* YAuZn2Ge (I4mm): GGA-PBEsol resistivity–mean free path product in the basal plane 14.86 10⁻¹⁶ Ω m², ρλ along the c-axis 25.61 10⁻¹⁶ Ω m², Poisson's ratio from the Hill-averaged bulk and shear moduli 0.305, longitudinal wave velocity of the polycrystalline aggregate 4.256 km s⁻¹, polycrystalline shear wave velocity 2.254 km s⁻¹, Debye characteristic temperature from elastic data 284.8 K
* Ca5Mg (P4/mmm): GGA-PBEsol resistivity–mean free path product in the basal plane 15.74 10⁻¹⁶ Ω m², ρλ along the c-axis 15.28 10⁻¹⁶ Ω m², Poisson's ratio from the Hill-averaged bulk and shear moduli 0.309, longitudinal wave velocity of the polycrystalline aggregate 4.352 km s⁻¹, polycrystalline shear wave velocity 2.289 km s⁻¹, Debye characteristic temperature from elastic data 228.0 K
* body-centered cubic Ta, -1.5% biaxial strain in the (111) plane: DFT-LDA resistivity–mean free path product in the basal plane 4.130 10⁻¹⁶ Ω m², ρλ along the c-axis 4.022 10⁻¹⁶ Ω m², E(ε) − E(0) 6.588 meV per atom, average in-plane normal stress (+ tensile, − compressive) -4.422 GPa
* LaTi2Ni (P4/mmm): GGA-PBEsol resistivity–mean free path product in the basal plane 10.30 10⁻¹⁶ Ω m², ρλ along the c-axis 11.88 10⁻¹⁶ Ω m², Poisson's ratio from the Hill-averaged bulk and shear moduli 0.306, longitudinal wave velocity of the polycrystalline aggregate 4.417 km s⁻¹, polycrystalline shear wave velocity 2.334 km s⁻¹, Debye characteristic temperature from elastic data 296.0 K
* NbPt3 (I4/mmm): r²SCAN resistivity–mean free path product in the basal plane 12.85 10⁻¹⁶ Ω m², ρλ along the c-axis 12.04 10⁻¹⁶ Ω m²
* ordered Al0.5Ga0.5 (R-3m): r²SCAN resistivity–mean free path product in the basal plane 5.123 10⁻¹⁶ Ω m²
* Ca2Mg3Cu (R-3m): GGA-PBEsol resistivity–mean free path product in the basal plane 12.63 10⁻¹⁶ Ω m², ρλ along the c-axis 13.65 10⁻¹⁶ Ω m², Poisson's ratio from the Hill-averaged bulk and shear moduli 0.289, longitudinal wave velocity of the polycrystalline aggregate 4.952 km s⁻¹, polycrystalline shear wave velocity 2.699 km s⁻¹, Debye characteristic temperature from elastic data 308.9 K
* Co2Al2Ge (P-3m1): GGA-PBEsol resistivity–mean free path product in the basal plane 8.456 10⁻¹⁶ Ω m², ρλ along the c-axis 16.37 10⁻¹⁶ Ω m², Poisson's ratio from the Hill-averaged bulk and shear moduli 0.257, longitudinal wave velocity of the polycrystalline aggregate 6.848 km s⁻¹, polycrystalline shear wave velocity 3.917 km s⁻¹, Debye characteristic temperature from elastic data 548.5 K
* Ta2CB (P-6m2): GGA-PBEsol resistivity–mean free path product in the basal plane 27.75 10⁻¹⁶ Ω m², ρλ along the c-axis 10.16 10⁻¹⁶ Ω m²
* Nb4VMo (P-3m1): GGA-PBEsol resistivity–mean free path product in the basal plane 5.749 10⁻¹⁶ Ω m², ρλ along the c-axis 5.207 10⁻¹⁶ Ω m², Poisson's ratio from the Hill-averaged bulk and shear moduli 0.419, longitudinal wave velocity of the polycrystalline aggregate 5.234 km s⁻¹, polycrystalline shear wave velocity 1.955 km s⁻¹, Debye characteristic temperature from elastic data 260.2 K
* PdAuAg (I4mm): r²SCAN resistivity–mean free path product in the basal plane 8.754 10⁻¹⁶ Ω m², ρλ along the c-axis 12.47 10⁻¹⁶ Ω m²
* TiV2 (I4/mmm): r²SCAN resistivity–mean free path product in the basal plane 5.475 10⁻¹⁶ Ω m², ρλ along the c-axis 9.739 10⁻¹⁶ Ω m²
* CaScTiPt2 (I-4m2): GGA-PBEsol resistivity–mean free path product in the basal plane 16.12 10⁻¹⁶ Ω m², ρλ along the c-axis 17.28 10⁻¹⁶ Ω m², Poisson's ratio from the Hill-averaged bulk and shear moduli 0.373, longitudinal wave velocity of the polycrystalline aggregate 4.205 km s⁻¹, polycrystalline shear wave velocity 1.895 km s⁻¹, Debye characteristic temperature from elastic data 231.5 K
* HfCu2 (P6/mmm): GGA-PBEsol resistivity–mean free path product in the basal plane 14.49 10⁻¹⁶ Ω m², ρλ along the c-axis 11.28 10⁻¹⁶ Ω m²
* TiMoNiAu (P4mm): r²SCAN resistivity–mean free path product in the basal plane 7.510 10⁻¹⁶ Ω m², ρλ along the c-axis 14.96 10⁻¹⁶ Ω m²
* SiAs (I4mm), on the lattice of GeAs: GGA-PBEsol resistivity–mean free path product in the basal plane 8.337 10⁻¹⁶ Ω m², ρλ along the c-axis 56.87 10⁻¹⁶ Ω m²
* Y2Rh3Al (R-3m): GGA-PBEsol resistivity–mean free path product in the basal plane 21.54 10⁻¹⁶ Ω m², ρλ along the c-axis 10.46 10⁻¹⁶ Ω m², Poisson's ratio from the Hill-averaged bulk and shear moduli 0.335, longitudinal wave velocity of the polycrystalline aggregate 5.097 km s⁻¹, polycrystalline shear wave velocity 2.539 km s⁻¹, Debye characteristic temperature from elastic data 327.5 K
* IrCu (R-3m): r²SCAN resistivity–mean free path product in the basal plane 5.096 10⁻¹⁶ Ω m², ρλ along the c-axis 6.020 10⁻¹⁶ Ω m²
* Ti3Mo2Ni (P4/mmm): GGA-PBEsol resistivity–mean free path product in the basal plane 6.274 10⁻¹⁶ Ω m², ρλ along the c-axis 12.11 10⁻¹⁶ Ω m², Poisson's ratio from the Hill-averaged bulk and shear moduli 0.403, longitudinal wave velocity of the polycrystalline aggregate 5.545 km s⁻¹, polycrystalline shear wave velocity 2.239 km s⁻¹, Debye characteristic temperature from elastic data 308.8 K
* LaY2Ga (P4/mmm): r²SCAN resistivity–mean free path product in the basal plane 14.24 10⁻¹⁶ Ω m², ρλ along the c-axis 20.56 10⁻¹⁶ Ω m²
* MoVN (P3m1), on the lattice of TiVN: GGA-PBEsol resistivity–mean free path product in the basal plane 6.227 10⁻¹⁶ Ω m², ρλ along the c-axis 5.169 10⁻¹⁶ Ω m²
* Ba2AuSb (P4/mmm), on the lattice of Sr2AuSb: GGA-PBEsol resistivity–mean free path product in the basal plane 44.14 10⁻¹⁶ Ω m², ρλ along the c-axis 19.14 10⁻¹⁶ Ω m²
* Pt3Zn2Sb (P-3m1): GGA-PBEsol resistivity–mean free path product in the basal plane 12.25 10⁻¹⁶ Ω m², ρλ along the c-axis 13.01 10⁻¹⁶ Ω m², Poisson's ratio from the Hill-averaged bulk and shear moduli 0.390, longitudinal wave velocity of the polycrystalline aggregate 3.630 km s⁻¹, polycrystalline shear wave velocity 1.545 km s⁻¹, Debye characteristic temperature from elastic data 206.4 K
* SrLaRu2Sn2 (P4mm): GGA-PBEsol resistivity–mean free path product in the basal plane 22.11 10⁻¹⁶ Ω m², ρλ along the c-axis 25.27 10⁻¹⁶ Ω m², Poisson's ratio from the Hill-averaged bulk and shear moduli 0.296, longitudinal wave velocity of the polycrystalline aggregate 3.683 km s⁻¹, polycrystalline shear wave velocity 1.983 km s⁻¹, Debye characteristic temperature from elastic data 225.6 K